DFT results

We ran RPBE on a Si dangling bond (backed by two Si and one Ge, a centre of the Pb family) near the interface of SiO2 on pseudomorphic Si0.5Ge0.5(001) with the in-plane lattice constant of Si (0.9 Å into the Si0.5Ge0.5 from interface 1, total charge 0, reaction: Si-H + H′2 → Si-H′ + HH′) (remark: one path at one site in one model; the same calculation in HSE06 missed its lab check) and found that its E(initial) w.r.t. isolated passivated site (q = 0) + gas-phase H2 is 0.35 eV and its transition-state energy relative to the isolated neutral passivated site and gas-phase H2 is 2.74 eV.

When a two-Si-backed N dangling-bond trap near the Si3N4-on-Si(001) interface (3.0 Å into the amorphous Si3N4 from interface 1, total charge 0, reaction: N-H + H′2 → N-H′ + HH′) is calculated with r2SCAN+rVV10 (remark: one path at one site in one model; not checked against measurements), the E(initial) w.r.t. isolated passivated site (q = 0) + gas-phase H2 is 0.22 eV and the transition-state energy relative to the isolated neutral passivated site and gas-phase H2 is 2.22 eV.